Calculated properties

| Compound | System | Theory | Remark | Result |
|---|---|---|---|---|
| clean Si(001)-(2×1) | reaction AsH3(g) → AsH2* + H* (dissociative adsorption) at the two atoms of one dimer (bare Si and bare Si), 2.36 nm² surface cell | transition-state theory on HSE06-D3(BJ)//r²SCAN+rVV10 | r2SCAN+rVV10 missed its lab check on barriers | log10(k/s⁻¹) from the adsorbed state at 400 °C 8.3; log10(k/s⁻¹) from the adsorbed state at 600 °C 9.3; log10(k/s⁻¹) from the adsorbed state at 800 °C 10.0; log10(k/s⁻¹) from the adsorbed state at 1000 °C 10.4 |
| β-Si<sub>3</sub>N<sub>4</sub>(10-10) with mixed NH<sub>2</sub> (4.5 per nm²) and NH (4.5 per nm²) termination | reaction NH2* + H2S → SH* + NH3 (surface group's replacement), 1.32 nm² surface cell | transition-state theory on r²SCAN+rVV10 | not checked against measurements | log10 k (s⁻¹) for barrier crossing starting from an intermediate, 300 °C 3.1; log10 k (s⁻¹) for barrier crossing starting from an intermediate, 400 °C 4.5 |
| H-covered pseudomorphic Si<sub>0.5</sub>Ge<sub>0.5</sub>(001)-2×1 with the in-plane lattice of Si, film strain −2.0% | reaction H* + H* → H2(g) (recombinative desorption) at neighbouring atoms of two dimers in one row (Si-H and Ge-H), 2.36 nm² surface cell | transition-state theory on RPBE//r²SCAN+rVV10 | r2SCAN+rVV10 missed its lab check on barriers; one random arrangement of the alloy | log10 k (k in s⁻¹) at 400 °C 1.5; log10 k (k in s⁻¹) at 600 °C 4.5; log10 k (k in s⁻¹) at 800 °C 6.3; log10 k (k in s⁻¹) at 1000 °C 7.6 |
| OH-covered wurtzite ZnO(0001) with 5.6 bridging OH groups per nm² | reaction O-ZnEt* + H2O → O-Zn(OH)* + C2H6 (co-reactant's ligand exchange; following O-H* + ZnEt2 → O-ZnEt* + C2H6; the grafted Zn is bonded to one O and one OH of the surface), 1.08 nm² surface cell | transition-state theory on RPBE//r²SCAN+rVV10 | r2SCAN+rVV10 missed its lab check on barriers; the barrier may be largely the molecule's release from another site; the polar slab has an unscreened field | log10(k/s⁻¹) from the adsorbed state at 400 °C 3.7 |